CrRu2MgZn (space group Pmmn, no. 59), (100)-plane biaxial strain: +2.25%, cell clamped out of plane | r2SCAN meta-GGA (remark: doubtful) | strain energy per atom 11.97 meV/atom
γ-SeO2 (space group Pmc21), -1% biaxial strain in the (001) plane | rev-vdW-DF2 | strain energy per atom 0.866 meV/atom | mean in-plane stress σ_∥ (positive = tensile) -0.758 GPa
W2S3Se (space group R3m), -2.4% biaxial strain in the (0001) plane | PET-MAD-S 1.6+D3(BJ) (machine-learned potential) | strain energy per atom 20.27 meV/atom | mean in-plane stress σ_∥ (positive = tensile) -7.436 GPa
In2TeSe (space group Fmmm, no. 69), -2.25% biaxial strain parallel to (010) | r2SCAN meta-GGA | strain energy per atom 6.049 meV/atom | mean in-plane stress σ_∥ (positive = tensile) -1.406 GPa